Calculations on Ce1 O4 Th1 in P4/mmm, no. 123 with DFT (r2SCAN) yield a minimum Ce–O interatomic distance of 2.38 Å and a minimum Th–O interatomic distance of 2.41 Å.
Calculations on ordered Hf0.5Zr0.5Bi2 in I422, no. 97 with r2SCAN+rVV10 yield an electron occupation of the 5d subshell per hafnium atom of 3.1, a barycentre of the filled part of the Hf 5d band referenced to the Fermi energy of -2.18 eV, an electron occupation of the 4d subshell per zirconium atom of 3.2, a barycentre of the filled part of the Zr 4d band referenced to the Fermi energy of -2.03 eV, an electron occupation of the 6s subshell per bismuth atom of 1.7 and a barycentre of the filled part of the Bi 6s band referenced to the Fermi energy of -11.15 eV.